Simulation summary

Within DFT (r2SCAN), Sc2S3 (Fddd) is found to have an average Bader charge of Sc of 1.88 e and an average Bader charge of S of -1.25 e. Within GW (G0W0@r2SCAN), rhombohedral GeAs₂Se₄ (R3̄m, no. 166) is found to have a computed lowest direct bandgap of 0.86 eV, a Z factor at the valence band edge of 0.76, a Z_CBM of 0.77, a computed electronic band gap Eg with SOC included of 0.74 eV and a computed Eg^dir (with SOC) of 0.80 eV. Within r2SCAN shifted to the HSE06 gap, orthorhombic CuAlF₅ (Immm, no. 71) is found to have a refractive index at 589 nm for light polarized along a of 1.43, a n (E ∥ b, λ = 589 nm) of 1.41 and an index of refraction for c-polarized light (589 nm) of 1.44. Within DFT (r2SCAN), tetragonal RbNa₂NiO₂ (I4/mmm, no. 139) is found to have a Rb 4p electron count per atom (filled states) of 5.9, an occupied Rb 4p band centre relative to the VBM of -12.67 eV, a Ni 3d electron count per atom (filled states) of 8.5, an occupied Ni 3d band centre relative to the VBM of -2.00 eV, an O 2p electron count per atom (filled states) of 5.3 and an occupied O 2p band centre relative to the VBM of -3.67 eV. orthorhombic RhIr₃ZnB₃ (Pmmm, no. 47) was studied in DFT (r2SCAN), where its reflectance (λ = 450 nm) equals 44 %, its reflectance (λ = 550 nm) equals 43 %, its reflectance (λ = 633 nm) equals 45 % and its reflectance (λ = 650 nm) equals 45 %. Within DFT (r2SCAN), RbLi2(IO3)3 (P21/c) is found to have a me* along b of 3.8 m_e, an effective electron mass at 19° to the [101̄] direction of 4.8 m_e and a conduction-band effective mass along the [101] axis of 10 m_e. trigonal LaMnCrO₆ (P3̄1c, no. 163) was studied in r2SCAN+U, where its effective valence band density of states (300 K) equals 6.8e+20 cm⁻³, its ΔE to next VB (same spin) equals 0.00 eV and its E_VBM − E_VBM(opposite spin) equals 0.85 eV. Within hybrid DFT (HSE06), KSrCuF6 (P312) is found to have a computed lowest direct bandgap of 4.29 eV.